With r²SCAN+rVV10, we obtain for a tetragonal Cr₄CaC₄(1 1 0) slab in I4/m a work function of 2.15 eV.
Calculations on an orthorhombic Al₄Tb(0 0 1) slab in Imma with DFT (r2SCAN) yield a work function of 4.05 eV.
Calculations on an orthorhombic In₁₁Ni₆Nd₅(3 3 1) slab in Cmmm (nonmagnetic calculation) with DFT (r2SCAN) yield a work function of 3.86 eV.
Calculations on an orthorhombic Al₃Th₂Si₄(0 0 1) slab in Cmce with DFT (r2SCAN) yield a work function of 3.85 eV.
Calculations on the (111) surface of MgIn3 in Pm-3m with r²SCAN+rVV10 yield a work function of 3.93 eV.
With DFT (r2SCAN), we obtain for a trigonal In₂Te(011̄2) slab in P3̄m1 a work function of 3.72 eV.
With DFT (r2SCAN), we obtain for a hexagonal CrNbSi(202̄1) slab in P6̄2m a work function of 4.29 eV.
With DFT (r2SCAN), we obtain for a hexagonal Al₉Fe₂Ba(101̄0) slab in P6/mmm a work function of 3.49 eV.
Calculations on a hexagonal PdLiSb(0001) slab in P6₃/mmc with DFT (PBEsol) yield a work function of 3.56 eV.
With r²SCAN+rVV10, we obtain for an orthorhombic SnPtLa₃(2 0 1) slab in Pnma a work function of 3.00 eV.
Calculations on an orthorhombic WV(1 1 2) slab in Cmmm with DFT (r2SCAN) yield a work function of 4.31 eV.
Calculations on an orthorhombic In₃Y₇N₂(0 1 0) slab in Cmmm with r²SCAN+rVV10 yield a work function of 3.27 eV.
With DFT (r2SCAN), we obtain for the (100) surface of Pt3Cd in Cmmm a work function of 4.81 eV.
With DFT (r2SCAN), we obtain for a Heusler GaVCo₂(1 1 0) slab a work function of 4.75 eV.
Calculations on the (122) surface of Fe7Co4Ga in P-1 with DFT (r2SCAN) yield a work function of 4.83 eV.
With DFT (r2SCAN), we obtain for a CsCl-type AlY(2 1 0) slab a work function of 3.44 eV.
Calculations on the (11-24) surface of SrAcAl in P63/mmc with DFT (r2SCAN) yield a work function of 2.76 eV.
With DFT (r2SCAN), we obtain for a tetragonal Ru₅Zr₄Y(0 0 1) slab in P4/mmm a work function of 2.42 eV.
Calculations on a tetragonal WTaSi₄(1 1 0) slab in P4/mmm with DFT (r2SCAN) yield a work function of 4.16 eV.
Calculations on a hexagonal Be₂Hf(112̄2) slab in P6/mmm with r²SCAN+rVV10 yield a work function of 4.02 eV.
With DFT (r2SCAN), we obtain for a cubic AgAc(2 1 0) slab in Pm3̄m a work function of 3.03 eV.
Calculations on the (001) surface of Ce5Si3 in I4/mcm with DFT (r2SCAN) yield a work function of 3.21 eV.
With DFT (r2SCAN), we obtain for the (10-12) surface of Zr4Re3 in P6/mmm a work function of 3.91 eV.
With DFT (r2SCAN), we obtain for a trigonal NiMoP₈(112̄0) slab in P3̄1c (nonmagnetic calculation) a work function of 4.84 eV.